sapphire (alumina), (C_O + N_O) complex, lowest-energy configuration for each charge state by HSE06 (remark: the spin is unsure; the supercell may bias an open shell's anisotropy; not checked against measurements) => E_f(strained) − E_f(unstrained) for q = +1 at EF = E_VBM, hydrostatic ΔV/V0 = -1.5% 169 meV, E_f(strained) − E_f(unstrained) for q = +1 at EF = E_VBM, hydrostatic ΔV/V0 = +1.5% -170 meV, formation energy at -2% (001) biaxial strain relative to the unstrained crystal, charge state +1, Fermi level at the valence band maximum 512 meV, formation energy at +2% (001) biaxial strain relative to the unstrained crystal, charge state +1, Fermi level at the valence band maximum -314 meV, formation enthalpy change of the defect in charge state +1 with uniaxial loading along [100] to -1% strain, preferred orientation, Fermi energy at the valence-band edge 58 meV, formation enthalpy change of the defect in charge state +1 with uniaxial loading along [100] to +1% strain, preferred orientation, Fermi energy at the valence-band edge -81 meV
α-cristobalite SiO2(101) with 4.9 single silanols per nm², O atom (in C4H10GaO3; bonded to 2 O) of the adsorbed product of the step O-GaEt2* + O3 → O-GaEt(OOOEt)* (earlier: GaEt3 binds at O-H and loses Et as C2H6), coverage 0.61 per nm² by HSE06 ΔSCF on r2SCAN+rVV10 geometries (remark: not checked against measurements; the product may have lower forms; less sure, as electrons probably drifted into a level that the hole pulls down) => oxygen 1s core-level binding-energy shift relative to O bonded to 2 O in gaseous O3 -7.50 eV
diplatinum silicide (Pt2Si) [I4/mmm, tetragonal], freestanding 1.43-nm-thick (112)-oriented thin film, 7-layer slab at 300 K, current in the [11-1] direction, from site projections within atomic spheres by r²SCAN => fraction of the ballistic conductance carried by layer 1 from the top (Pt/Si) 16.7 %, fraction of the ballistic conductance carried by layer 2 from the top (Pt/Si) 13.6 %, fraction of the ballistic conductance carried by layer 3 from the top (Pt/Si) 13.6 %, fraction of the ballistic conductance carried by layer 4 from the top (Pt/Si) 12.3 %
missing O atom with H added, near the boundary of amorphous HfO2 on amorphous Al2O3, d_int = 1.9 Å (in a-Al2O3, from interface #1) by HISS (remark: one site in one model; a lower structure may be missing; the passivant doesn't stay bonded at the defect; not checked against measurements) => H binding energy at fixed charge state q = +2 (free-atom reference, positive = bound) 0.71 eV, H binding energy with EF at the valence band edge of a-HfO2 (free-atom reference, positive = bound) 6.07 eV, H binding energy with EF at midgap of a-HfO2 (free-atom reference, positive = bound) 2.89 eV
amorphous In-Ga-Zn oxide (In:Ga:Zn = 1:1:2), O atom (bonded to 1 In, 2 Ga and 1 Zn; to 2 Ga and 1 Zn without the defect; 3.61 Å from the defect) at an O vacancy (charge +2; the missing O was bonded to 1 In and 2 Ga; nearest metals Ga at 1.8 Å, In at 2.4 Å, Ga at 2.7 Å, Ga at 3.2 Å and In at 3.6 Å) by r²SCAN (remark: not checked against measurements; a learned potential made the glass; without the cell's charged background, about 0.2 eV higher per unit of positive charge; with the core hole its sign may differ) => O 1s binding energy shift in the initial-state approximation, relative to the O mean in the pristine film 0.72 eV, initial-state O 1s core-level binding energy shift relative to the same atom in the defect-free structure 0.51 eV
monoclinic hafnium oxide [P2_1/c, monoclinic], (Nb_Hf + H_i) complex, total spin moment of 0 μB in the 0 charge state and 1 μB in the -1 charge state by r²SCAN (remark: such barriers missed their lab check, and real ones can be far lower) => Marcus barrier height for electron trapping at the defect with charge 0 0.01 eV
m-zirconia, (Hf_Zr + Ti_Zr) complex, charge -2, spin 1, about C1 symmetry, nucleus: O with 2 Zr at 2.11 to 2.20 Å, 1 Hf at 2.12 Å and 1 Ti at 2.31 Å, 2.31 Å from the atom with the most spin by HSE06 => ¹⁷O A-tensor eigenvalue of smallest magnitude 0.89 MHz, ¹⁷O principal hyperfine coupling constant (middle by magnitude) 1.55 MHz, largest-magnitude principal value of the ¹⁷O hyperfine tensor 2.45 MHz, core-polarization contribution to the ¹⁷O isotropic hyperfine coupling constant 0.06 MHz
pristine MgO(100), one impact of a neutral 15 eV Ar atom, θ = 0°, impact point 0.1 Å from the topmost atom, O, trajectory 0.09 Å from top-level O and 0.10 Å from Mg lying 2.1 Å beneath the top, T = 0 K by r2SCAN molecular dynamics (remark: one trajectory, not a mean) => Ar projectile depth at deepest penetration (from the topmost host atom, positive downward) -1.00 Å, smallest projectile–Mg internuclear distance during the collision 2.32 Å, smallest projectile–O internuclear distance during the collision 1.80 Å